Simulation summary

hafnium oxide [No. 29], complex of a Zr atom occupying a Hf lattice site and a N atom occupying an O lattice site, net charge 0, electron spin 1/2, host O site with 3 bonds to Hf averaging 2.10 Å, symmetry close to C1
functional: r2SCAN on HSE06 geometries
remark: the electron may be partly the host's own
combined contribution of all hafnium atoms to the net spin magnetisation: -0.01 electrons
combined contribution of all nitrogen atoms to the net spin magnetisation: 0.82 electrons
combined contribution of all oxygen atoms to the net spin magnetisation: 0.20 electrons
combined contribution of all zirconium atoms to the net spin magnetisation: -0.01 electrons

monoclinic zirconia, complex of a N atom occupying an O lattice site and a Hf atom occupying a Zr lattice site, net charge 0, electron spin 1/2, host O site with 3 bonds to Zr averaging 2.09 Å, symmetry close to C1
functional: DFT-HSE06
remark: this charge is never the stable one
combined contribution of all hafnium atoms to the net spin magnetisation: 0.00 electrons
combined contribution of all nitrogen atoms to the net spin magnetisation: 0.85 electrons
combined contribution of all oxygen atoms to the net spin magnetisation: 0.15 electrons
combined contribution of all zirconium atoms to the net spin magnetisation: 0.00 electrons